- VTa₂NbC₄ in I-4m2, #119, neutral antisite vanadium on the Ta sublattice (site 1 of 2), 32-atom cell, chemical potentials of the pure elements: LDA (remark: doubtful: it includes the strain energy of another functional's geometry) energy of formation 0.8 eV
- B₅PAs₂Sb₂ in Imm2, #44, (010) facet, film 5.2 angstroms in thickness: GGA-PBEsol E_vac − EF 5.2 eV
- Pb₈SSe₃Te₄ in R-3m, #166, Sb-on-Se substitution (Sb_Se), 1 out of 6: SevenNet-l3i5 (machine-learned potential) substitution energy E_sub 1.3 eV
- RaCoO₆At in P312, #149, (11-20) facet, film 10.4 angstroms in thickness: HSE E_vac − E_CBM 4.7 eV